DFT results

compound	case	functional	remark	core-level Mg 2p binding energy (from the Fermi level, calibrated to one measured line) [eV]
amorphous Al2O3 between Mo(110) electrodes with 6.2 more O per nm²	added Mg atom (bonded to 5 O at 1.93 to 2.33 Å; 2.5 Å into the amorphous Al2O3 from the electrode's outer plane) at Mg on Al's site (2.5 Å into the amorphous Al2O3 from the electrode's outer plane) in a stack	r2SCAN ΔSCF	atoms' shifts narrowly missed their lab check; one small model of the interface; the stack has a lower, rebuilt form; the oxide's binding energies are probably too high	49.35
amorphous HfO2 between TiN(001) electrodes with 5.2 more O per nm²	added Mg atom (bonded to 5 O at 1.91 to 2.08 Å; 3.1 Å into the amorphous HfO2 from the electrode's outer plane) at Mg on Hf's site (3.1 Å into the amorphous HfO2 from the electrode's outer plane) in a stack	r2SCAN ΔSCF	atoms' shifts narrowly missed their lab check; one small model of the interface; the stack has a lower, rebuilt form; the oxide's binding energies are probably too high	49.28